{"compound": "initially bare NiSi(010) surface (Pnma, shortest axis b) at an adsorbed O coverage of 10.6 nm⁻²", "system": "1.13 nm² cell", "method": "r2SCAN+rVV10", "remark": "a rebuilt layer, which a real surface needn't reach; the starting surface has a lower form", "mean net atomic charge (Bader) before modification, surface Si that gains 3 added O neighbours [e]": 0.29, "post-modification mean Bader charge of surface Si bound to 3 added O [e]": 2.65, "mean Si–Ni back-bond length before modification, for back bonds that stay intact, surface Si bonded to 3 of the added O [Å]": 2.412, "⟨d(Si–Ni)⟩ of the intact back bonds after modification for surface Si bonded to 3 of the added O atoms [Å]": 2.544}
{"compound": "initially clean Cu2O(111) with 0.8 adsorbed HBr molecules per nm²", "system": "1.24 nm² cell", "method": "r2SCAN+rVV10", "remark": "a rebuilt layer, which a real surface needn't reach; its electronic state is in doubt", "mean net atomic charge (Bader) before modification, surface Cu that gains 1 added Br neighbours [e]": 0.32, "post-modification mean Bader charge of surface Cu bound to 1 added Br [e]": 0.52, "mean length of the intact back bonds to Cu, O before the modification (surface Cu bonded to 1 Br of the added atoms) [Å]": 2.370, "mean length of the intact back bonds to Cu, O after the modification (surface Cu bonded to 1 Br of the added atoms) [Å]": 2.648}
{"compound": "HF-covered hexagonal La2O3(0001) (1.7 HF per nm², starting from the bare surface)", "system": "1.20 nm² cell", "method": "r2SCAN+rVV10", "remark": "a rebuilt layer, which a real surface needn't reach", "mean net atomic charge (Bader) before modification, surface O that gains 1 added H neighbours [e]": -1.38, "post-modification mean Bader charge of surface O bound to 1 added H [e]": -1.30, "mean O–La back-bond length before modification, for back bonds that stay intact, surface O bonded to 1 of the added H [Å]": 2.348, "⟨d(O–La)⟩ of the intact back bonds after modification for surface O bonded to 1 of the added H atoms [Å]": 2.514}
{"compound": "(001) surface of anatase TiO2, initially clean, following adsorption of 0.8 HF nm⁻²", "system": "1.28 nm² cell", "method": "r2SCAN+rVV10", "remark": "a rebuilt layer, which a real surface needn't reach; the starting surface has a lower form", "mean net atomic charge (Bader) before modification, surface O that gains 1 added H neighbours [e]": -1.10, "post-modification mean Bader charge of surface O bound to 1 added H [e]": -1.12, "mean O–Ti back-bond length before modification, for back bonds that stay intact, surface O bonded to 1 of the added H [Å]": 1.742, "⟨d(O–Ti)⟩ of the intact back bonds after modification for surface O bonded to 1 of the added H atoms [Å]": 1.797}